First-principles data

Q: What does Boltzmann equation in r²SCAN+U give for RbCrTiV2O8 (P-1)?
A: The share of the lattice thermal conductivity that is tunnelling between modes at 300 K by the Boltzmann equation in r2SCAN+U is 14.78 % and the mean width of the phonons, as a share of their frequency, in r2SCAN+U at 300 K is 2.8 %.

Task: estimate the Boltzmann equation in r²SCAN+U result for NiRhTeO6 (P42nm).
Answer: share of the lattice thermal conductivity that is tunnelling between modes at 300 K by the Boltzmann equation in r2SCAN+U 1.09 % and mean width of the phonons, as a share of their frequency, at 300 K by the Boltzmann equation in r2SCAN+U 0.77 %